DFT results

compound; system; functional; remark; result
Mn-doped 3C-SiC (F-43m) with 3.12% of the C sites substituted (1.5×10²¹ cm⁻³); periodic array of neutral dopants, at the undoped r2SCAN lattice, site symmetry m, no spin-orbit coupling; LAK on r²SCAN geometries; "not checked against measurements; another form is close in energy, and other methods may prefer it; the valence band edge is ill-defined"; "calculated ⟨E_IB⟩ − E_V of the lowest majority-spin gap impurity band 0.07 eV; calculated bottom of the lowest majority-spin impurity band in the gap, above the valence band edge -0.01 eV; calculated E_IB,top − E_VBM for the lowest majority-spin in-gap impurity band 0.20 eV; occupation of the lowest in-gap majority-spin impurity band 100 %; Mn-projected weight of the lowest spin-majority gap impurity band 51 %; Mn-neighbor share of the lowest majority-spin in-gap impurity band 10 %"
InAlP2 (P-4m2) with C on 3.12% of the In sites (3.4×10²⁰ cm⁻³); ordered alloy, periodic array of neutral dopants, at the undoped r2SCAN lattice, site symmetry m, no spin-orbit coupling; TASK on r²SCAN geometries; "not checked against measurements; another form is close in energy, and other methods may prefer it"; "calculated ⟨E_IB⟩ − E_V of the lowest majority-spin gap impurity band 0.45 eV; calculated bottom of the lowest majority-spin impurity band in the gap, above the valence band edge 0.39 eV; calculated E_IB,top − E_VBM for the lowest majority-spin in-gap impurity band 0.48 eV; occupation of the lowest in-gap majority-spin impurity band 100 %; C-projected weight of the lowest spin-majority gap impurity band 33 %; C-neighbor share of the lowest majority-spin in-gap impurity band 31 %"